Computed values

tetragonal ZnBeGe2Sb4 [I-4, tetragonal] by HSE06 hybrid DFT => calculated energy gap 0.65 eV
orthorhombic Mg2Cd2S3Se [Pmm2, orthorhombic], at 3 GPa by sX-LDA => calculated energy gap 2.50 eV
monoclinic Sn3InLu2O6 [C2/m, monoclinic], -3% biaxial strain in the (010) plane by N12 => calculated energy gap 0.00 eV
tetragonal AlCd2AgSe4 [I-4, tetragonal], at 2 GPa by GW (G0W0 from r2SCAN) => calculated energy gap 1.91 eV
trigonal AlMo2 [P-3m1, trigonal] by HSEsol => calculated energy gap 0.00 eV
orthorhombic Li2GeTe3 [Imm2, orthorhombic] by M11 => calculated energy gap 5.05 eV
MgHgZn2Te2Se2 [C2] by HSE06 hybrid DFT => calculated energy gap 1.78 eV
Ir4P4TeSe3 [R3], on the lattice of Ir4As4TeSe3 by vdW-DF3-opt1 => calculated energy gap 1.20 eV